compound, system, method, remark, quadrupole coupling constant C_Q of ¹¹⁵In [MHz], quadrupolar asymmetry parameter η_Q
am-InGaZnO4, "In atom (bonded to 5 O; 2.79 Å from the defect) at interstitial H (charge +1; as a hydroxyl; nearest metals Ga at 2.3 Å, In at 2.7 Å, In at 2.8 Å, Ga at 2.8 Å and In at 3.0 Å)", r2SCAN, "such values missed their lab check, which had only other elements; a learned potential made the glass", -136, 0.35
amorphous In-Ga-Zn-O (In:Ga:Zn = 5:1:6), "In atom (with a share of the trapped electrons; neighbours O at 2.18, 2.25 and 2.27 Å; nearest metal Zn at 2.56 Å; 3.16 Å from the defect) at an O vacancy holding one H (charge -1; as H on metal; the missing O was bonded to 2 In and 2 Zn; nearest metals Zn at 1.9 Å, In at 2.1 Å, In at 2.1 Å, Zn at 2.5 Å and In at 3.2 Å)", LAK on r²SCAN geometries, "such values missed their lab check, which had only other elements; a learned potential made the glass; it may ionize in a larger cell; metals trap two of the electrons, and in HSE06 such forms are almost never as stable as charge +1", -348, 0.75